Calculated properties

DFT (LDA) predicts that a nanosheet of WSe2 with 5 layers arranged as AbA BcB AbA BaB AcA (sites labeled bottom to top, uppercase for anions and lowercase for cations) (remark: not checked against measurements; the LDA lacks long-range dispersion) has an interlayer E_bind (per interface) of 12.68 meV Å⁻².
r²SCAN+rVV10 predicts that a 5-layer stack of BN in Ab Bc Cb Bc Ab stacking (sites labeled bottom to top, uppercase for anions and lowercase for cations) (remark: not checked against measurements) has an interlayer E_bind (per interface) of 21.42 meV Å⁻², an electrostatic potential difference (vacuum above minus vacuum below) of 0.0 mV and an out-of-plane 2D polarization (positive upward) of 0.000 pC/m.
rev-vdW-DF2 gives an R-type MoS2 homobilayer switching from AbA BcB to AbA CaC stacking by interlayer sliding (biaxial strain of -4%, stacking sequence read from the bottom up, capital letters denote anions) (remark: not checked against measurements; sensitive to the choice of valence shells) a layer-layer binding energy of 23.09 meV Å⁻², a barrier height along the sliding path of 13.51 meV per unit cell, an area-normalised energy barrier to interlayer sliding of 1.691 meV Å⁻² and an ideal interlayer shear strength of 488 MPa.
r²SCAN+rVV10 gives a stack of 3 WS2 monolayers arranged AbA, BcB, CaC from bottom to top (sites labeled bottom to top, uppercase for anions and lowercase for cations) (remark: not checked against measurements) an interlayer E_bind (per interface) of 22.02 meV Å⁻².